Relaxed structures from a DFT study of P substituting for Si at the (111) twin boundary in MnP-type NiSi

They can include metastable forms and reference structures, such as a clean host or a free molecule. Learned potentials proposed many of the starting structures, and made any amorphous part.

A periodic cell (Ni120PSi119), relaxed in r2SCAN with the first 42 atoms held:
240
Lattice="10.3848 6.2326 0 -7.9396 6.2326 0 0 0 25.4229" pbc="T T T"
Ni 0.103 1.314 0
Ni -0.793 5.013 0
Ni 5.316 5.013 0
Ni -1.729 7.547 0
Ni 4.38 7.547 0
Ni 3.484 11.246 0
Si -4.029 7.242 1.133
Si 2.079 7.241 1.133
Si 8.188 7.241 1.133
Ni 2.18 2.553 1.3
Si -0.035 3.245 1.3
Si -2.482 4.264 1.333
Si 3.626 4.264 1.333
Ni 0.349 8.785 1.3
Ni 6.457 8.785 1.3
Si -1.867 9.478 1.3
Si 4.241 9.478 1.3
Si 1.794 10.497 1.333
Ni -4.705 5.041 1.553
Ni 1.403 5.041 1.553
Ni 7.512 5.041 1.553
Si -6.441 6.582 1.653
Si -0.333 6.581 1.653
Si 5.776 6.581 1.653
Si -6.441 6.582 23.769
Si -0.333 6.581 23.769
Si 5.776 6.581 23.769
Ni -4.705 5.041 23.87
Ni 1.403 5.041 23.87
Ni 7.512 5.041 23.87
Ni 2.18 2.553 24.123
Si -0.035 3.245 24.123
Si -2.482 4.264 24.09
Si 3.626 4.264 24.09
Ni 0.349 8.785 24.123
Ni 6.457 8.785 24.123
Si -1.867 9.478 24.123
Si 4.241 9.478 24.123
Si 1.794 10.497 24.09
Si -4.029 7.242 24.29
Si 2.079 7.241 24.29
Si 8.188 7.241 24.29
Ni -2.556 6.247 2.489
Ni 3.553 6.248 2.486
Ni 9.661 6.247 2.488
Ni -1.695 2.527 2.758
Ni -3.528 8.76 2.757
Ni 2.579 8.759 2.757
Si 2.135 2.176 3.502
Si 0.307 8.409 3.504
Si 6.415 8.41 3.504
Ni 0.424 3.696 3.677
Ni -1.405 9.929 3.671
Ni 4.7 9.928 3.673
Si -4.29 5.478 3.81
Si 1.817 5.481 3.809
Si 7.926 5.483 3.812
Si -1.827 4.498 3.892
Si 4.283 4.499 3.885
Si 2.45 10.731 3.889
Ni -6.522 6.243 4.002
Ni -0.415 6.243 4.003
Ni 5.694 6.244 4.001
Si 3.972 7.769 4.249
Si -0.305 1.536 4.254
Si -2.135 7.769 4.25
Ni -4.391 7.477 4.987
Ni 1.717 7.478 4.992
Ni 7.825 7.483 4.994
Ni -3.543 3.74 5.245
Ni 2.565 3.74 5.237
Ni 0.734 9.975 5.245
Si 0.308 3.44 5.965
Si -1.526 9.671 5.957
Si 4.58 9.67 5.958
Ni -1.401 4.965 6.181
Ni 4.705 4.968 6.17
Ni 2.872 11.199 6.177
Si -6.116 6.731 6.315
Si -0.007 6.731 6.316
Si 6.098 6.736 6.316
Si -3.659 5.73 6.397
Si 2.45 5.727 6.402
Si 8.558 5.736 6.399
Ni -0.432 1.272 6.546
Ni -2.264 7.498 6.54
Ni 3.842 7.498 6.538
Si 3.972 2.797 6.74
Si -2.141 2.799 6.761
Si 2.135 9.027 6.756
Ni 1.714 2.49 7.467
Ni -0.122 8.726 7.467
Ni 5.982 8.727 7.471
Ni -5.387 4.983 7.721
Ni 0.729 4.982 7.736
Ni 6.831 4.987 7.722
Si -1.521 4.696 8.473
Si 4.572 4.691 8.457
Si 2.744 10.927 8.463
Ni -3.245 6.218 8.711
Ni 2.849 6.217 8.726
Ni 8.971 6.23 8.714
Si -0.006 1.763 8.836
Si -1.828 7.958 8.831
Si 4.265 7.964 8.822
Si -5.48 6.984 8.895
Si 0.618 6.993 8.883
Si 6.739 6.989 8.894
Ni 3.865 2.521 9.02
Ni 2.012 8.768 9.05
Ni -2.254 2.541 9.053
Si 2.147 4.032 9.213
Si -3.97 4.06 9.208
Si 0.302 10.293 9.207
Ni -0.142 3.729 10.021
Ni 5.961 3.703 9.956
Ni 4.137 9.935 9.955
Ni -7.215 6.221 10.214
Ni 5.01 6.211 10.21
Ni -1.088 6.215 10.255
Si -3.346 5.886 11.055
Si 2.801 5.884 11.053
Si 8.885 5.874 11.056
Ni -5.082 7.432 11.159
Ni 1.036 7.392 11.173
Ni 7.138 7.408 11.156
Si 0.639 1.946 11.39
Si -1.827 2.953 11.427
Si 4.274 2.995 11.404
Ni -4.026 3.68 11.413
Ni 2.04 3.711 11.443
Si -1.204 8.218 11.378
Si 4.922 8.192 11.375
Si 2.475 9.209 11.414
Ni 0.264 9.902 11.41
Si -5.76 5.222 11.581
Si 6.469 5.213 11.58
P 0.362 5.264 11.605
Ni -1.048 1.199 12.72
Ni -1.964 4.903 12.711
Ni 4.161 4.913 12.713
Ni 3.235 7.445 12.712
Ni -2.884 7.452 12.705
Ni 2.334 11.14 12.714
Si -5.748 5.217 13.845
Si 0.389 5.234 13.809
Si 6.468 5.214 13.844
Si 0.65 1.958 14.041
Si -1.808 2.972 14.01
Si 4.31 2.981 14.015
Ni -4.019 3.673 14.012
Ni 2.097 3.671 14.023
Si -1.185 8.194 14.035
Si 4.923 8.194 14.046
Si 2.479 9.215 14.015
Ni 0.261 9.904 14.011
Ni -5.071 7.418 14.263
Ni 1.045 7.418 14.267
Ni 7.142 7.413 14.264
Si -3.336 5.879 14.363
Si 2.78 5.876 14.367
Si 8.881 5.871 14.372
Ni -7.218 6.213 15.203
Ni -1.104 6.207 15.173
Ni 4.998 6.211 15.201
Ni -0.138 3.706 15.435
Ni 5.973 3.697 15.47
Ni 4.14 9.932 15.471
Si 2.139 4.046 16.221
Si -3.971 4.052 16.215
Si 0.307 10.285 16.214
Ni -2.256 2.533 16.376
Ni 3.852 2.529 16.384
Ni 2.017 8.764 16.383
Si -5.482 6.98 16.522
Si 0.62 6.98 16.519
Si 6.734 6.98 16.522
Si -0.007 1.74 16.594
Si -1.837 7.954 16.592
Si 4.268 7.96 16.601
Ni -3.25 6.216 16.711
Ni 2.853 6.217 16.71
Ni 8.967 6.22 16.714
Si -1.525 4.692 16.947
Si 4.579 4.691 16.961
Si 2.747 10.923 16.962
Ni -5.382 4.981 17.703
Ni 0.725 4.982 17.695
Ni 6.836 4.982 17.703
Ni -0.125 8.72 17.95
Ni 1.71 2.486 17.957
Ni 5.985 8.72 17.954
Si -2.139 2.796 18.664
Si 3.969 2.794 18.671
Si 2.135 9.025 18.67
Ni -0.433 1.266 18.883
Ni -2.264 7.496 18.883
Ni 3.843 7.496 18.887
Si -3.658 5.73 19.026
Si 2.45 5.728 19.024
Si 8.559 5.732 19.027
Si -6.117 6.728 19.108
Si -0.009 6.731 19.104
Si 6.099 6.73 19.106
Ni -1.402 4.964 19.241
Ni 4.706 4.964 19.249
Ni 2.874 11.196 19.248
Si 0.305 3.436 19.463
Si -1.527 9.665 19.464
Si 4.581 9.666 19.465
Ni -3.543 3.74 20.177
Ni 2.564 3.739 20.181
Ni 0.732 9.973 20.179
Ni -4.393 7.477 20.432
Ni 1.714 7.477 20.431
Ni 7.823 7.48 20.429
Si -0.306 1.535 21.172
Si -2.137 7.768 21.173
Si 3.971 7.768 21.175
Ni -6.522 6.242 21.421
Ni -0.414 6.242 21.419
Ni 5.693 6.243 21.42
Si -1.826 4.498 21.53
Si 4.282 4.498 21.535
Si 2.45 10.73 21.534
Si -4.291 5.479 21.613
Si 1.817 5.479 21.614
Si 7.925 5.481 21.613
Ni 0.424 3.695 21.751
Ni -1.407 9.928 21.751
Ni 4.7 9.928 21.751
Si 2.136 2.175 21.92
Si 0.305 8.409 21.919
Si 6.413 8.409 21.919
Ni -1.697 2.527 22.665
Ni -3.529 8.759 22.666
Ni 2.579 8.759 22.666
Ni -2.555 6.246 22.934
Ni 3.553 6.246 22.936
Ni 9.661 6.247 22.935

A periodic cell (Ni120PSi119), relaxed in r2SCAN with the first 42 atoms held:
240
Lattice="10.3848 6.2326 0 -7.9396 6.2326 0 0 0 25.4229" pbc="T T T"
Ni 0.103 1.314 0
Ni -0.793 5.013 0
Ni 5.316 5.013 0
Ni -1.729 7.547 0
Ni 4.38 7.547 0
Ni 3.484 11.246 0
Si -4.029 7.242 1.133
Si 2.079 7.241 1.133
Si 8.188 7.241 1.133
Ni 2.18 2.553 1.3
Si -0.035 3.245 1.3
Si -2.482 4.264 1.333
Si 3.626 4.264 1.333
Ni 0.349 8.785 1.3
Ni 6.457 8.785 1.3
Si -1.867 9.478 1.3
Si 4.241 9.478 1.3
Si 1.794 10.497 1.333
Ni -4.705 5.041 1.553
Ni 1.403 5.041 1.553
Ni 7.512 5.041 1.553
Si -6.441 6.582 1.653
Si -0.333 6.581 1.653
Si 5.776 6.581 1.653
Si -6.441 6.582 23.769
Si -0.333 6.581 23.769
Si 5.776 6.581 23.769
Ni -4.705 5.041 23.87
Ni 1.403 5.041 23.87
Ni 7.512 5.041 23.87
Ni 2.18 2.553 24.123
Si -0.035 3.245 24.123
Si -2.482 4.264 24.09
Si 3.626 4.264 24.09
Ni 0.349 8.785 24.123
Ni 6.457 8.785 24.123
Si -1.867 9.478 24.123
Si 4.241 9.478 24.123
Si 1.794 10.497 24.09
Si -4.029 7.242 24.29
Si 2.079 7.241 24.29
Si 8.188 7.241 24.29
Ni -2.555 6.247 2.486
Ni 3.552 6.247 2.489
Ni 9.662 6.248 2.485
Ni -1.697 2.527 2.757
Ni -3.529 8.761 2.756
Ni 2.581 8.759 2.758
Si 2.137 2.18 3.504
Si 0.308 8.409 3.504
Si 6.413 8.409 3.503
Ni 0.425 3.697 3.672
Ni -1.405 9.929 3.668
Ni 4.701 9.927 3.674
Si -4.291 5.482 3.81
Si 1.818 5.482 3.812
Si 7.926 5.483 3.809
Si -1.827 4.498 3.887
Si 4.281 4.498 3.889
Si 2.45 10.732 3.886
Ni -6.522 6.243 4
Ni -0.414 6.243 4
Ni 5.694 6.243 4.001
Si -0.306 1.535 4.248
Si -2.136 7.77 4.246
Si 3.972 7.767 4.254
Ni -4.393 7.483 4.992
Ni 1.72 7.479 4.994
Ni 7.822 7.481 4.993
Ni -3.544 3.74 5.242
Ni 2.562 3.747 5.248
Ni 0.734 9.976 5.239
Si 0.301 3.434 5.955
Si -1.528 9.673 5.951
Si 4.583 9.672 5.96
Ni -1.402 4.965 6.172
Ni 4.705 4.968 6.172
Ni 2.874 11.2 6.172
Si -6.115 6.727 6.311
Si -0.01 6.734 6.306
Si 6.097 6.733 6.317
Si -3.656 5.733 6.394
Si 2.457 5.735 6.42
Si 8.557 5.732 6.396
Ni -0.434 1.265 6.537
Ni -2.265 7.502 6.534
Ni 3.841 7.501 6.55
Si 2.138 9.037 6.75
Si -2.141 2.794 6.754
Si 3.972 2.801 6.753
Ni 1.71 2.483 7.454
Ni -0.123 8.733 7.457
Ni 5.983 8.722 7.472
Ni -5.38 4.987 7.72
Ni 0.725 4.987 7.719
Ni 6.833 4.987 7.72
Si -1.535 4.689 8.456
Si 4.579 4.704 8.461
Si 2.748 10.938 8.464
Ni -3.248 6.224 8.707
Ni 8.961 6.225 8.714
Si -0.006 1.734 8.821
Ni 2.838 6.224 8.779
Si -1.84 7.974 8.817
Si 4.27 7.975 8.829
Si -5.481 6.985 8.901
Si 0.609 7.003 8.863
Si 6.72 6.978 8.913
Ni -2.261 2.532 9.043
Ni 3.852 2.539 9.041
Ni 2.021 8.777 9.035
Si 2.127 4.025 9.181
Si -3.967 4.059 9.206
Si 0.305 10.291 9.203
Ni -0.129 3.709 9.947
Ni 5.973 3.705 9.958
Ni 4.147 9.949 9.954
Ni -7.215 6.228 10.232
Ni -1.095 6.217 10.201
Ni 4.974 6.221 10.247
Si -3.32 5.89 11.053
P 2.773 5.865 11.08
Si 8.889 5.876 11.058
Ni 1.087 7.385 11.118
Ni -5.063 7.432 11.159
Ni 7.152 7.419 11.165
Si 0.665 1.986 11.381
Si -1.787 2.984 11.411
Si 4.332 2.961 11.413
Ni -3.998 3.691 11.412
Ni 2.107 3.713 11.398
Si -1.157 8.181 11.375
Si 4.945 8.224 11.385
Si 2.492 9.225 11.404
Ni 0.276 9.894 11.404
Si -5.737 5.231 11.581
Si 0.325 5.207 11.587
Si 6.482 5.216 11.579
Ni -1.027 1.215 12.708
Ni -1.944 4.908 12.721
Ni 4.145 4.91 12.687
Ni -2.855 7.442 12.715
Ni 3.239 7.42 12.689
Ni 2.342 11.141 12.715
Si -5.743 5.221 13.844
Si 0.373 5.223 13.846
Si 6.469 5.218 13.843
Si -1.8 2.976 14.013
Si 4.315 2.987 14.009
Ni -4.02 3.668 14.008
Ni 2.098 3.673 14.011
Si 4.922 8.183 14.041
Si 2.477 9.201 14.003
Ni 0.266 9.908 14.007
Si 0.653 1.961 14.05
Si -1.177 8.197 14.05
Ni -5.063 7.42 14.262
Ni 1.042 7.416 14.275
Ni 7.151 7.416 14.266
Si -3.335 5.875 14.369
Si 2.779 5.877 14.385
Si 8.887 5.879 14.365
Ni -7.217 6.21 15.2
Ni -1.11 6.211 15.199
Ni 5.002 6.211 15.204
Ni -0.136 3.7 15.465
Ni 5.976 3.7 15.469
Ni 4.137 9.925 15.457
Si -3.97 4.046 16.212
Si 2.138 4.047 16.216
Si 0.31 10.282 16.213
Ni -2.255 2.53 16.384
Ni 3.852 2.532 16.382
Ni 2.022 8.761 16.385
Si -5.48 6.979 16.519
Si 0.626 6.978 16.526
Si 6.736 6.979 16.524
Si -0.006 1.728 16.6
Si -1.839 7.96 16.601
Si 4.271 7.96 16.601
Ni -3.25 6.214 16.713
Ni 2.859 6.215 16.719
Ni 8.966 6.216 16.714
Si -1.528 4.688 16.961
Si 4.583 4.688 16.962
Si 2.75 10.92 16.958
Ni -5.38 4.979 17.699
Ni 0.729 4.979 17.704
Ni 6.84 4.979 17.703
Ni 1.711 2.485 17.955
Ni -0.12 8.718 17.955
Ni 5.988 8.719 17.955
Si -2.138 2.792 18.671
Si 3.97 2.792 18.669
Si 2.139 9.025 18.67
Ni -0.431 1.263 18.886
Ni -2.263 7.494 18.886
Ni 3.845 7.494 18.887
Si -3.657 5.727 19.027
Si 2.452 5.728 19.03
Si 8.561 5.729 19.028
Si -6.115 6.727 19.106
Si -0.008 6.728 19.108
Si 6.102 6.728 19.108
Ni -1.401 4.962 19.249
Ni 4.708 4.962 19.249
Ni 2.876 11.195 19.247
Si 0.307 3.432 19.465
Si -1.525 9.664 19.465
Si 4.584 9.665 19.465
Ni -3.542 3.738 20.182
Ni 2.566 3.738 20.181
Ni 0.734 9.971 20.18
Ni -4.393 7.476 20.431
Ni 1.716 7.477 20.432
Ni 7.825 7.477 20.433
Si -0.304 1.535 21.174
Si -2.137 7.767 21.174
Si 3.972 7.768 21.174
Ni -6.521 6.241 21.421
Ni -0.413 6.241 21.422
Ni 5.695 6.242 21.421
Si -1.825 4.497 21.535
Si 4.283 4.498 21.535
Si 2.452 10.73 21.534
Si -4.29 5.479 21.613
Si 1.818 5.479 21.614
Si 7.926 5.478 21.613
Ni 0.425 3.694 21.752
Ni -1.407 9.927 21.752
Ni 4.702 9.927 21.752
Si 2.137 2.174 21.92
Si 0.305 8.408 21.92
Si 6.414 8.407 21.921
Ni -1.697 2.526 22.666
Ni -3.529 8.759 22.666
Ni 2.579 8.759 22.666
Ni -2.555 6.246 22.935
Ni 3.553 6.246 22.936
Ni 9.662 6.246 22.935

A periodic cell (Ni120PSi119), relaxed in r2SCAN with the first 42 atoms held:
240
Lattice="10.3848 6.2326 0 -7.9396 6.2326 0 0 0 25.4229" pbc="T T T"
Ni 0.103 1.314 0
Ni -0.793 5.013 0
Ni 5.316 5.013 0
Ni -1.729 7.547 0
Ni 4.38 7.547 0
Ni 3.484 11.246 0
Si -4.029 7.242 1.133
Si 2.079 7.241 1.133
Si 8.188 7.241 1.133
Ni 2.18 2.553 1.3
Si -0.035 3.245 1.3
Si -2.482 4.264 1.333
Si 3.626 4.264 1.333
Ni 0.349 8.785 1.3
Ni 6.457 8.785 1.3
Si -1.867 9.478 1.3
Si 4.241 9.478 1.3
Si 1.794 10.497 1.333
Ni -4.705 5.041 1.553
Ni 1.403 5.041 1.553
Ni 7.512 5.041 1.553
Si -6.441 6.582 1.653
Si -0.333 6.581 1.653
Si 5.776 6.581 1.653
Si -6.441 6.582 23.769
Si -0.333 6.581 23.769
Si 5.776 6.581 23.769
Ni -4.705 5.041 23.87
Ni 1.403 5.041 23.87
Ni 7.512 5.041 23.87
Ni 2.18 2.553 24.123
Si -0.035 3.245 24.123
Si -2.482 4.264 24.09
Si 3.626 4.264 24.09
Ni 0.349 8.785 24.123
Ni 6.457 8.785 24.123
Si -1.867 9.478 24.123
Si 4.241 9.478 24.123
Si 1.794 10.497 24.09
Si -4.029 7.242 24.29
Si 2.079 7.241 24.29
Si 8.188 7.241 24.29
Ni -2.556 6.246 2.487
Ni 3.551 6.246 2.487
Ni 9.661 6.246 2.487
Ni -1.699 2.527 2.757
Ni -3.53 8.759 2.756
Ni 2.578 8.759 2.757
Si 2.135 2.177 3.503
Si 0.303 8.408 3.503
Si 6.411 8.407 3.503
Ni 0.422 3.696 3.675
Ni -1.41 9.928 3.673
Ni 4.699 9.927 3.673
Si -4.293 5.479 3.808
Si 1.815 5.481 3.81
Si 7.923 5.479 3.809
Si -1.829 4.497 3.89
Si 4.278 4.496 3.889
Si 2.449 10.73 3.89
Ni -6.526 6.243 4.003
Ni -0.417 6.242 4.002
Ni 5.69 6.241 4.001
Si -0.308 1.535 4.247
Si -2.139 7.768 4.248
Si 3.968 7.766 4.251
Ni -4.395 7.477 4.989
Ni 1.711 7.478 4.994
Ni 7.82 7.477 4.991
Ni -3.547 3.737 5.242
Ni 2.559 3.739 5.245
Ni 0.73 9.971 5.242
Si 0.303 3.433 5.962
Si -1.531 9.666 5.958
Si 4.576 9.666 5.958
Ni -1.405 4.961 6.178
Ni 4.701 4.962 6.175
Ni 2.869 11.198 6.179
Si -6.119 6.732 6.318
Si -0.013 6.729 6.317
Si 6.094 6.729 6.314
Si -3.661 5.729 6.391
Si 2.446 5.73 6.398
Si 8.551 5.727 6.395
Ni -0.437 1.26 6.532
Ni -2.268 7.496 6.537
Ni 3.839 7.497 6.541
Si -2.145 2.791 6.752
Si 3.96 2.79 6.753
Si 2.132 9.029 6.755
Ni 1.697 2.486 7.484
Ni -0.128 8.72 7.469
Ni 5.98 8.718 7.47
Ni -5.385 4.977 7.715
Ni 0.721 4.98 7.726
Ni 6.827 4.981 7.721
Si -1.531 4.684 8.466
Si 4.572 4.692 8.462
Si 2.743 10.94 8.472
Ni -3.254 6.212 8.705
Ni 2.848 6.218 8.715
Ni 8.95 6.218 8.715
Si -0.028 1.728 8.812
Si -1.848 7.962 8.82
Si 4.26 7.965 8.826
Si -5.487 6.966 8.899
Si 0.616 6.982 8.902
Si 6.717 6.977 8.904
Ni -2.268 2.526 9.041
Ni 3.842 2.525 9.038
Ni 2.012 8.768 9.041
Si -3.98 4.051 9.206
Si 2.144 4.06 9.207
Si 0.296 10.281 9.208
Ni -0.148 3.684 9.973
Ni 5.956 3.698 9.957
Ni 4.127 9.94 9.955
Ni -1.126 6.213 10.224
Ni 4.984 6.214 10.23
Ni -7.243 6.245 10.259
Si -3.357 5.892 11.054
Si 2.762 5.862 11.065
Si 8.853 5.857 11.06
Ni -5.106 7.424 11.173
Ni 1.032 7.418 11.157
Ni 7.143 7.418 11.164
P 0.647 1.977 11.333
Si -1.84 2.995 11.406
Si 4.29 2.984 11.413
Ni -4.04 3.683 11.41
Ni 2.042 3.657 11.419
Si -1.195 8.194 11.375
Si 4.916 8.196 11.378
Si 2.47 9.21 11.413
Ni 0.25 9.899 11.412
Si -5.766 5.209 11.589
Si 0.344 5.242 11.588
Si 6.45 5.211 11.586
Ni -0.975 1.23 12.671
Ni -1.942 4.918 12.699
Ni 4.168 4.913 12.714
Ni -2.876 7.449 12.712
Ni 3.236 7.444 12.713
Ni 2.338 11.143 12.702
Si 0.373 5.227 13.849
Si 6.484 5.232 13.85
Si -5.734 5.224 13.85
Si -1.775 2.985 14.001
Si 4.317 2.985 14.016
Ni -4.001 3.677 14.009
Ni 2.109 3.689 14.024
Si -1.178 8.206 14.041
Si 4.934 8.199 14.041
Si 2.486 9.219 14.013
Ni 0.271 9.919 14.006
Si 0.673 1.974 14.063
Si 8.901 5.898 14.347
Ni -5.059 7.423 14.273
Ni 1.044 7.426 14.263
Ni 7.166 7.431 14.254
Si -3.324 5.882 14.367
Si 2.784 5.888 14.376
Ni -7.208 6.219 15.204
Ni -1.103 6.222 15.199
Ni 5.006 6.22 15.202
Ni -0.126 3.71 15.47
Ni 5.981 3.709 15.467
Ni 4.148 9.936 15.468
Si -3.963 4.057 16.213
Si 2.149 4.059 16.225
Si 0.316 10.289 16.211
Ni -2.249 2.54 16.374
Ni 3.86 2.539 16.388
Ni 2.027 8.77 16.384
Si -5.475 6.988 16.529
Si 0.633 6.986 16.522
Si 6.742 6.989 16.516
Si -0.002 1.738 16.605
Si -1.831 7.969 16.6
Si 4.278 7.967 16.601
Ni -3.244 6.224 16.713
Ni 2.864 6.225 16.72
Ni 8.972 6.225 16.703
Si -1.522 4.699 16.959
Si 4.588 4.698 16.963
Si 2.754 10.929 16.96
Ni -5.374 4.986 17.703
Ni 0.734 4.987 17.706
Ni 6.845 4.989 17.699
Ni 1.716 2.493 17.96
Ni -0.115 8.726 17.954
Ni 5.994 8.726 17.953
Si -2.133 2.798 18.665
Si 3.975 2.8 18.674
Si 2.144 9.03 18.67
Ni -0.427 1.268 18.886
Ni -2.259 7.501 18.885
Ni 3.851 7.5 18.887
Si -3.652 5.735 19.028
Si 2.457 5.735 19.032
Si 8.566 5.734 19.024
Si -6.111 6.733 19.108
Si -0.004 6.735 19.108
Si 6.107 6.735 19.105
Ni -1.397 4.968 19.248
Ni 2.88 11.2 19.249
Ni 4.714 4.969 19.25
Si 0.309 3.438 19.467
Si -1.52 9.671 19.463
Si 4.587 9.669 19.465
Ni -3.538 3.743 20.178
Ni 2.569 3.743 20.183
Ni 0.738 9.976 20.179
Ni -4.389 7.482 20.433
Ni 1.719 7.482 20.433
Ni 7.828 7.481 20.43
Si -0.302 1.538 21.175
Si -2.134 7.771 21.174
Si 3.975 7.771 21.175
Ni -6.519 6.244 21.422
Ni -0.412 6.245 21.421
Ni 5.698 6.245 21.42
Si -1.823 4.5 21.534
Si 4.285 4.501 21.536
Si 2.454 10.732 21.535
Si -4.288 5.481 21.613
Si 1.819 5.483 21.615
Si 7.928 5.483 21.613
Ni 0.427 3.697 21.753
Ni -1.405 9.931 21.751
Ni 4.704 9.929 21.752
Si 2.138 2.177 21.921
Si 0.307 8.411 21.92
Si 6.416 8.411 21.919
Ni -1.696 2.528 22.666
Ni -3.528 8.761 22.666
Ni 2.58 8.76 22.666
Ni -2.554 6.248 22.935
Ni 3.555 6.248 22.937
Ni 9.663 6.248 22.936
